Li₂NbO₆Ta (#25), fluorine incorporated on the oxygen sublattice (next to 1 Nb), 1 of 18 replaced | DFT-r2SCAN | substitution energy E_sub: -0.42 eV
Ga₄MgV₂ (#139), tantalum incorporated on the vanadium sublattice, 1 of 8 replaced | DFT-r2SCAN (remark: doubtful: the cells may be in different spin or electronic states, so their differences needn't come from the stated change) | substitution energy E_sub: -1.15 eV
CZTS (#82), platinum incorporated on the zinc sublattice, 1 of 4 replaced | r²SCAN+rVV10 | substitution energy E_sub: 2.48 eV
Bi₅In₅Sn₂ (#12), magnesium incorporated on the bismuth sublattice (12-fold site), 1 of 15 replaced | WC (remark: doubtful: it includes the strain energy of another functional's geometry) | substitution energy E_sub: -0.16 eV
AtPSr₂ (#166), sulfur incorporated on the phosphorus sublattice, 1 of 7 replaced | DFT-HSE06 (remark: doubtful: it includes the strain energy of another functional's geometry) | substitution energy E_sub: -0.79 eV
Mg2WRh3 (P4/mmm), Pb substituting for Mg, 1 in 8 | r²SCAN+SOC | substitution energy E_sub: 0.57 eV
GaIn₂P₃ (#4), lead incorporated on the indium sublattice (site 2 of 2), 1 of 8 replaced | DFT-r2SCAN | substitution energy E_sub: 1.71 eV
MgCo6Zn6 (C2/m), Rh substituting for Co (site 1 of 2), 1 in 12 | SevenNet-l3i5 (machine-learned potential) | substitution energy E_sub: -0.43 eV
Sr3BiO6 (R-3), Fe substituting for Bi, 1 in 4 | DFT-PBEsol | substitution energy E_sub: -0.88 eV
CaZn3Ga (I4mm), Sn substituting for Ga, 1 in 5 | DFT-HSE06 (remark: doubtful: it includes the strain energy of another functional's geometry) | substitution energy E_sub: -0.03 eV
chalcopyrite cadmium germanium arsenide (#122), silicon incorporated on the germanium sublattice, 1 of 8 replaced | DFT-r2SCAN | substitution energy E_sub: -0.21 eV
MoReS₃Te (#6), antimony incorporated on the molybdenum sublattice (3-fold site), 1 of 4 replaced | vdW-DF-C09 (remark: doubtful: it includes the strain energy of another functional's geometry) | substitution energy E_sub: 3.64 eV
IK₅O₂Pd (#123), strontium incorporated on the potassium sublattice (14-fold site), 1 of 20 replaced | MACE-MPA-0 (machine-learned potential) | substitution energy E_sub: -0.66 eV
Ru3RhAl4 (P4/mmm), Zn substituting for Al (next to 4 Rh and 4 Ru), 1 in 16 | DFT-r2SCAN | substitution energy E_sub: 1.63 eV
Al₅TaZn₂ (#12), vanadium incorporated on the tantalum sublattice, 1 of 4 replaced | r²SCAN+D3(BJ) (remark: doubtful: it includes the strain energy of another functional's geometry) | substitution energy E_sub: 0.19 eV
Al₂BaGa₂Sr (#99), germanium incorporated on the gallium sublattice (site 1 of 2), 1 of 8 replaced | r²SCAN+D3(BJ) (remark: doubtful: it includes the strain energy of another functional's geometry) | substitution energy E_sub: -0.05 eV